Simulation summary

H-decorated O vacancy near the interface of amorphous HfO₂ on amorphous SiO₂ (distance from interface 1 into the amorphous SiO₂: 5.5 Å) was studied in TASK (remark: one site in one model; one charge is only metastable; the passivant doesn't stay bonded at the defect; the same calculation in HSE06 missed its lab check), where its +3/+1 CTL referenced to the VBM of amorphous HfO₂ equals -0.03 eV and its +2/+1 CTL referenced to the VBM of amorphous HfO₂ equals -1.87 eV. interstitial O in amorphous Ga2O3 (mean over sites) was studied in HISS (remark: a learned potential made the glass; not checked against measurements; a lower hop is often missed), where its lowest single-hop barrier (charge -2, the spare oxide ion moves on) equals 1.09 eV. Within HISS + one-dimensional multiphonon theory with HSE06 coupling, a substitutional iridium impurity at the indium site (Ir_In) in bixbyite indium(III) oxide (In site with 6 O ligands, mean bond length 2.18 Å, net spin moment 2 μB when the charge is +2 and 1 μB when it is +1) (remark: the host also self-traps holes; from an extrapolated curve; the repulsion is overstated; depends on where the coupling is taken; such values missed their lab check badly, and real capture can be far faster) is found to have a direct multiphonon-emission cross section for valence-band hole capture at 300 K, q = +1 of 7.4e-22 cm². Within HSE, a substitutional gallium impurity at the zirconium site next to a substitutional carbon impurity at the oxygen site (Ga_Zr–C_O) in monoclinic zirconium dioxide (P2₁/c) (charge +2, spin 1/2, on the O site with 3 Zr at a mean 2.09 Å, about C1 symmetry, nucleus: Zr with 6 O at 2.02 to 2.28 Å and 1 C at 2.68 Å, 2.68 Å from the atom with the most spin) (remark: the isotropic part is numerically unsure by about 3 MHz; the isotropic part lacks core polarization) is found to have a ⁹¹Zr isotropic hyperfine coupling constant of -0.23 MHz.